* amorphous InGaZnO4, O atom (neighbours In at 2.11 Å (which has 5 O), In at 2.12 Å (5 O), In at 2.13 Å (5 O); 2.81 Å from the defect) at an O vacancy (charge 0; the missing O was bonded to 1 In, 1 Ga and 1 Zn; nearest metals Ga at 1.7 Å, Zn at 1.8 Å, In at 2.4 Å, Zn at 3.2 Å and In at 3.4 Å): LAK with a full core hole on r2SCAN geometries (remark: such values missed their lab check; a learned potential made the glass) shift of the onset of the O K-edge absorption (relative to the same atom without the defect) 0.03 eV, shift of the centroid of the O K-edge absorption (relative to the same atom without the defect) 0.07 eV